Calculated properties

Crystal, Space group, Method, CBM effective mass [m₀]
CuSc5Se8, "F-43m, no. 216", r²SCAN, 0.78
Mg2Al2Te2S3, "P-3m1, no. 164", r2SCAN+rVV10, 0.39
C20H8Cl2N4O4, "P2_1/c, no. 14", r2SCAN+rVV10, 9.60
La6RhGe2S14, P1, r²SCAN, 2.60
CsTlGa2Br8, "R-3, no. 148", r2SCAN+rVV10, 0.55
Rb3KMg2Sn2, "Pm, no. 6", r²SCAN, 0.36
Pb2CdO2ICl, Cm, r2SCAN+rVV10, 0.52
InHfTaO6, "P-31c, no. 163", r²SCAN, 0.84
SmHIBr, "R3m, no. 160", r2SCAN+rVV10, 1.10
KAcSnS4, "P2_1/m, no. 11", r2SCAN+rVV10, 0.76
YPdTeO6, "P-31c, no. 163", r²SCAN, 8.20
SrCuIrO6, "C2, no. 5", r²SCAN, 9.00
BaAl2(P2O7)2, P-1, r²SCAN, 0.68
AgScS2, R3m, r²SCAN, 0.84
KReO4, "I4_1/a, no. 88", r²SCAN, 3.40
Na6BeO4, "P6_3mc, no. 186", r²SCAN, 0.51
Sr2ZrVO6, "P2_1/c, no. 14", r2SCAN+U, 1.00
Rb2Ni2PdS4, "Fmmm, no. 69", r²SCAN, 1.30
Cm5Ru2O12, "C2/m, no. 12", r²SCAN, 4.80
PbMo3(BO3)4, C2, r2SCAN+U, 3.90
TlAg2SnBr8, "P-1, no. 2", r2SCAN+rVV10, 2.90
Rb2K3NaCl6, "C2/m, no. 12", r2SCAN+rVV10, 0.45
CuInF6, "R-3, no. 148", r²SCAN, 15.00
Co(C10H8N2)(C2O4), "C2, no. 5", r2SCAN+rVV10, 6.10
FeAu3O6, "C2/m, no. 12", r2SCAN+U, 1.20
TlPtF6, "R-3, no. 148", r²SCAN, 11.00
Yb2HfH8, "Imm2, no. 44", r²SCAN, 1.30
BaSr5S6, "C2/m, no. 12", r2SCAN+rVV10, 0.43
Ba2BiScTi2O9, "Cmmm, no. 65", r²SCAN, 0.77
Na2PdSnF8, P-1, r²SCAN, 5.30
monoclinic TlGaS2, C2/c, r2SCAN+rVV10, 0.41
Cs3KCd2Sn2, Pm, r²SCAN, 0.78